a-In–Ga–Zn–O with cation ratio In:Ga:Zn = 1:3:6, O atom (bonded to 2 Ga and 2 Zn; 3.70 Å from the defect) at interstitial H (charge -1; as a hydroxyl; nearest metals Zn at 2.4 Å, Ga at 2.4 Å, Zn at 2.6 Å, Ga at 2.9 Å and Zn at 3.2 Å) by LAK on r2SCAN geometries (remark: such values missed their lab check; a learned potential made the glass; it may ionize in a larger cell; metals trap two of the electrons, and in HSE06 such forms are almost never as stable as charge +1; the sign means little, as η is near 1) -> ¹⁷O QCC (C_Q) -2.38 MHz